Calculated properties

We ran scalar-relativistic MP2 on an isolated system of one neutral cesium atom and one neutral lutetium atom (lowest electronic state found, classical scattering by the repulsive part of the potential, by centre-of-mass energy) (remark: not checked against measurements; less sure, as one determinant describes the pair poorly) and found that its momentum-transfer cross section (at 100 eV) is 5.93 Å², its momentum-transfer cross section (at 300 eV) is 3.72 Å² and its momentum-transfer cross section (at 1000 eV) is 2.09 Å². When an isolated system of one neutral magnesium atom and one neutral iridium atom (lowest electronic state found, classical scattering by the repulsive part of the potential, by centre-of-mass energy) is calculated with scalar-relativistic CCSD(T) (remark: not checked against measurements; less sure, as one determinant describes the pair poorly), the momentum-transfer cross section (at 100 eV) is 3.78 Å². When an isolated system of one neutral tin atom and one neutral cesium atom (lowest electronic state found, classical scattering by the repulsive part of the potential, by centre-of-mass energy) is calculated with scalar-relativistic MP2 (remark: not checked against measurements), the momentum-transfer cross section (at 100 eV) is 6.14 Å², the momentum-transfer cross section (at 300 eV) is 3.82 Å², the momentum-transfer cross section (at 1000 eV) is 2.15 Å² and the momentum-transfer cross section (at 3000 eV) is 1.14 Å². When an isolated pair of neutral Cr and Co atoms (lowest electronic state found, classical scattering by the repulsive part of the potential, by centre-of-mass energy) is calculated with scalar-relativistic PBE0 (remark: not checked against measurements), the momentum-transfer cross section (at 100 eV) is 2.90 Å², the momentum-transfer cross section (at 300 eV) is 1.83 Å², the momentum-transfer cross section (at 1000 eV) is 1.01 Å² and the momentum-transfer cross section (at 3000 eV) is 0.530 Å². We ran scalar-relativistic Hartree-Fock on an isolated system of one neutral chromium atom and one neutral krypton atom (lowest electronic state found, classical scattering by the repulsive part of the potential, by centre-of-mass energy) (remark: not checked against measurements) and found that its momentum-transfer cross section (at 100 eV) is 4.19 Å², its momentum-transfer cross section (at 300 eV) is 2.49 Å², its momentum-transfer cross section (at 1000 eV) is 1.28 Å² and its momentum-transfer cross section (at 3000 eV) is 0.627 Å². When an isolated pair of neutral Ca and Fe atoms (lowest electronic state found, classical scattering by the repulsive part of the potential, by centre-of-mass energy) is calculated with scalar-relativistic LDA (remark: not checked against measurements), the momentum-transfer cross section (at 100 eV) is 2.88 Å², the momentum-transfer cross section (at 300 eV) is 1.78 Å², the momentum-transfer cross section (at 1000 eV) is 0.973 Å² and the momentum-transfer cross section (at 3000 eV) is 0.472 Å². When an isolated pair of neutral Nb and La atoms (lowest electronic state found, classical scattering by the repulsive part of the potential, by centre-of-mass energy) is calculated with scalar-relativistic LDA (remark: not checked against measurements), the momentum-transfer cross section (at 100 eV) is 5.26 Å², the momentum-transfer cross section (at 300 eV) is 3.45 Å², the momentum-transfer cross section (at 1000 eV) is 1.92 Å² and the momentum-transfer cross section (at 3000 eV) is 1.04 Å². We ran scalar-relativistic ωB97M-V on an isolated system of one neutral nickel atom and one neutral tungsten atom (lowest electronic state found, classical scattering by the repulsive part of the potential, by centre-of-mass energy) (remark: not checked against measurements) and found that its momentum-transfer cross section (at 100 eV) is 3.99 Å², its momentum-transfer cross section (at 300 eV) is 2.64 Å², its momentum-transfer cross section (at 1000 eV) is 1.56 Å² and its momentum-transfer cross section (at 3000 eV) is 0.881 Å². When an isolated system of one neutral boron atom and one neutral tantalum atom (lowest electronic state found, classical scattering by the repulsive part of the potential, by centre-of-mass energy) is calculated with scalar-relativistic CCSD(T) (remark: not checked against measurements; less sure, as one determinant describes the pair poorly), the momentum-transfer cross section (at 100 eV) is 2.50 Å², the momentum-transfer cross section (at 300 eV) is 1.46 Å², the momentum-transfer cross section (at 1000 eV) is 0.704 Å² and the momentum-transfer cross section (at 3000 eV) is 0.321 Å². We ran scalar-relativistic MP2 on an isolated system of one neutral vanadium atom and one neutral osmium atom (lowest electronic state found, classical scattering by the repulsive part of the potential, by centre-of-mass energy) (remark: not checked against measurements; far from CCSD(T), as second order isn't enough) and found that its momentum-transfer cross section (at 100 eV) is 3.81 Å², its momentum-transfer cross section (at 300 eV) is 2.58 Å², its momentum-transfer cross section (at 1000 eV) is 1.52 Å² and its momentum-transfer cross section (at 3000 eV) is 0.829 Å². When an isolated system of one neutral technetium atom and one neutral bismuth atom (lowest electronic state found, classical scattering by the repulsive part of the potential, by centre-of-mass energy) is calculated with scalar-relativistic MP2 (remark: not checked against measurements; less sure, as one determinant describes the pair poorly), the momentum-transfer cross section (at 100 eV) is 5.79 Å², the momentum-transfer cross section (at 300 eV) is 3.75 Å², the momentum-transfer cross section (at 1000 eV) is 2.13 Å² and the momentum-transfer cross section (at 3000 eV) is 1.19 Å². We ran scalar-relativistic LDA on an isolated system of one neutral lithium atom and one neutral iodine atom (lowest electronic state found, classical scattering by the repulsive part of the potential, by centre-of-mass energy) (remark: not checked against measurements) and found that its momentum-transfer cross section (at 100 eV) is 2.31 Å², its momentum-transfer cross section (at 300 eV) is 1.22 Å², its momentum-transfer cross section (at 1000 eV) is 0.509 Å² and its momentum-transfer cross section (at 3000 eV) is 0.202 Å².